Within DFT-r2SCAN, Sn4N [Cmmm] is found to have an atomic volume of 23 Å^3/atom. AgGaTeS [I212121] was studied in DFT-HSE06, where its E_mix (ref. AgGaS2 and AgGaTe2, both I-42d) equals 38.12 meV per atom. Ti3Nb3Al2C4 [P-3m1] was studied in DFT-PBEsol, where its calculated Eg equals 0.0 eV. Ca2ZnWO6 [I4/m] was studied in DFT-PBEsol (remark: doubtful), where its optical anisotropy Δn (ne − no) equals 0.013. Within DFT-PBEsol, Na2HgSiS4 [I-42m] (-3% uniaxial strain parallel to [110]) is found to have an atomic volume of 24 Å^3/atom. AsSb3STe5 [R3m] was studied in DFT (LDA), where its atomic volume equals 28 Å^3/atom. Ru7Rh [P-6m2] was studied in DFT-r2SCAN, where its bulk resistivity at room temperature equals 9 uOhm cm. Within DFT-r2SCAN, Y2PdCuAl4 [Amm2] is found to have a bulk resistivity at room temperature of 24 uOhm cm. Ga2Al2P3Sb [P3m1] was studied in PET-OMAD-S (machine-learned potential), where its elastic constant C44 equals 34.32 GPa, its Poisson's ratio from the Hill-averaged bulk and shear moduli equals 0.280, its empirically estimated Vickers hardness equals 5.438 GPa, its longitudinal sound speed in the polycrystalline material equals 5.552 km/s, its polycrystalline transverse sound velocity equals 3.067 km/s and its θD^el equals 362.4 K. Within DSH, LiAsCO [Cmcm] is found to have a calculated Eg of 3.6 eV. MgZr2Rh [P4mm] (under uniaxial strain of +1.5% in the [110] direction, other dimensions fixed) was studied in DFT-HSE06, where its electronic density of states near the Fermi level (within about 0.2 eV) equals 0.383 states/eV per atom, its average electron speed at the Fermi level equals 4.872 10⁵ m/s, its strain energy per atom equals 2.500 meV per atom and its uniaxial stress (+ tensile, − compressive) equals 2.558 GPa. Within DFT-PBEsol, Hf4AgN2S [P-6m2] is found to have a bulk resistivity at room temperature of 41 uOhm cm. CsSnSb [P3m1] was studied in r2SCAN+rVV10, where its atomic volume equals 41 Å^3/atom. ScNi4Al [Cmmm] was studied in optB86b-vdW, where its enthalpy of formation equals -0.5 eV atom⁻¹. SrGa2Ge2 [P-3m1] was studied in PET-OMat-S (machine-learned potential) (remark: doubtful: the cell is unstable against strain in DFT), where its bulk modulus B0 equals 43 GPa. Nb3CoAl3Si2 [P-62m] was studied in DFT-HSE06, where its electronic density of states near the Fermi level (within about 0.2 eV) equals 0.282 states/eV per atom.